Simulation summary

isolated C adatom on Ru(10$\bar{1}$0); transition-state theory on r²SCAN+rVV10 with PBEsol's prefactor (remark: this method missed its lab check on barriers; the slab's magnetism may be an artefact); site-to-site jump frequency per path along the easiest direction at 25 °C 4.0 s⁻¹; site-to-site jump frequency per path along the easiest direction at 100 °C 1200 s⁻¹; site-to-site jump frequency per path along the easiest direction at 250 °C 760000 s⁻¹; site-to-site jump frequency per path along the easiest direction at 400 °C 2.7e+07 s⁻¹
MoO$_2$I$_2$(ads) on CH$_3$-precovered Mo(110) with a CH$_3$ areal density of 7.1 × 10^14 cm⁻², slab area 1.12 × 10⁻¹⁴ cm² per cell; RPBE//rev-vdW-DF2 (remark: the same calculation in rev-vdW-DF2 missed its lab check on clean surfaces; it may split as it lands); change in adsorption energy relative to the clean surface (positive = weaker binding) 3.49 eV
ordered Hf$_{0.5}$Zr$_{0.5}$O$_2$ [Pc, #7], carbon replacing oxygen, O site, 2 Hf + 2 Zr neighbours at a mean 2.19 Å, net moment 0 μB at charge +2 and 1 μB at charge +1, metastable form at charge +1; DD-r²SCAN (remark: it has rearranged away from the named sites; one charge is never the lowest (negative U)); ΔQ (+2/+1) 3.32 amu^½ Å; max. atomic displacement, +2/+1 0.22 Å
C [Fd-3m], Au on C's site, net spin 3 μB at charge 0 and 2 μB at charge -1; r2SCAN (remark: such energies were too low in their lab check); vertical photoluminescence energy for electron capture at charge 0 1.20 eV; E$_{abs}$ for electron photoemission to the conduction band from q = -1 (vertical) 1.52 eV; vertical PL energy, valence band hole captured by the defect at q = -1 2.83 eV; vertical photoionisation energy for hole release from charge state 0 3.16 eV